Computed values

At the r²SCAN+rVV10 level, Cu3WSe5 [C2] shows a crystal density of 6.22 g cm⁻³, an energy relative to competing phases of 86 meV/atom and an atomization energy per atom of 4.06 eV atom⁻¹.

According to DFT (r2SCAN), Sr3ZnPb2Sn [Imm2] has a crystal density of 6.13 g cm⁻³, an energy relative to competing phases of 50 meV/atom, an atomization energy per atom of 2.87 eV atom⁻¹ and an electronic density of states at the Fermi level N(E_F) of 0.28 per eV per atom.

At the r²SCAN+U level, AlGeTaO6 [P-31c] shows a crystal density of 7.15 g cm⁻³.

At the DFT (r2SCAN) level, Y2Mn2CoGa [C2/m] shows a crystal density of 6.24 g cm⁻³, an energy relative to competing phases of 143 meV/atom, an atomization energy per atom of 3.95 eV atom⁻¹ and an electronic density of states at the Fermi level N(E_F) of 0.64 per eV per atom.

At the r²SCAN+U+rVV10 level, CrVF7 [C2] shows a crystal density of 3.76 g cm⁻³ and an energy relative to competing phases of 7 meV/atom.

According to DFT (r2SCAN), GdCu3O3 [P222_1] has a crystal density of 6.76 g cm⁻³, an energy relative to competing phases of 45 meV/atom and an atomization energy per atom of 5.08 eV atom⁻¹.

At the r²SCAN+rVV10 level, Cu4AuPO4 [P-1] shows a crystal density of 7.53 g cm⁻³, an energy relative to competing phases of 46 meV/atom, an atomization energy per atom of 4.61 eV atom⁻¹ and an electronic density of states at the Fermi level N(E_F) of 0.10 per eV per atom.

At the DFT (r2SCAN) level, Mg2NbN3 [Cmc21] shows a crystal density of 3.86 g cm⁻³, an energy relative to competing phases of 44 meV/atom and an atomization energy per atom of 5.23 eV atom⁻¹.

At the DFT (r2SCAN) level, Cu2ZnO4 [P2/c] shows a crystal density of 5.50 g cm⁻³, an energy relative to competing phases of 126 meV/atom and an atomization energy per atom of 3.75 eV atom⁻¹.

According to DFT (r2SCAN), MgTa2N4 [P2_12_12_1] has a crystal density of 8.57 g cm⁻³, an energy relative to competing phases of 26 meV/atom and an atomization energy per atom of 6.52 eV atom⁻¹.

At the DFT (r2SCAN) level, LaCoGe [P4/nmm] (spin-restricted) shows a crystal density of 7.25 g cm⁻³, an atomization energy per atom of 4.72 eV atom⁻¹ and an electronic density of states at the Fermi level N(E_F) of 0.732 per eV per atom.

At the DFT (r2SCAN) level, Ta4V13Cr3B16 [I4/m] shows a crystal density of 7.88 g cm⁻³, an energy relative to competing phases of 93 meV/atom, an atomization energy per atom of 6.35 eV atom⁻¹ and an electronic density of states at the Fermi level N(E_F) of 0.36 per eV per atom.